We ran MACE-MPA-0 (machine-learned potential) on RhNiMg2 (space group P4/mmm) and found that its elastic stiffness c44 is 70.72 GPa, its Hill-averaged Poisson ratio is 0.294, its isotropic aggregate V_P is 5.188 km s⁻¹, its transverse elastic wave velocity in the polycrystal is 2.800 km s⁻¹ and its Debye temperature derived from elastic moduli is 379.2 K.
When tetragonal Dy2AsO2 (space group No. 139) is calculated with SevenNet-l3i5 (machine-learned potential), the elastic stiffness c44 is 10.92 GPa and the Hill-averaged Poisson ratio is 0.325.
When rhombohedral Zr2PdAl3 (space group No. 166) is calculated with PET-OMat-S (machine-learned potential), the elastic stiffness c44 is 73.01 GPa, the Hill-averaged Poisson ratio is 0.243, the isotropic aggregate V_P is 6.120 km s⁻¹, the transverse elastic wave velocity in the polycrystal is 3.565 km s⁻¹ and the Debye temperature derived from elastic moduli is 453.4 K.
When tetragonal LaVO4 (space group I41/amd) is calculated with PBEsol, the elastic stiffness c44 is 34.35 GPa, the Hill-averaged Poisson ratio is 0.364, the isotropic aggregate V_P is 5.878 km s⁻¹, the transverse elastic wave velocity in the polycrystal is 2.720 km s⁻¹ and the Debye temperature derived from elastic moduli is 370.5 K.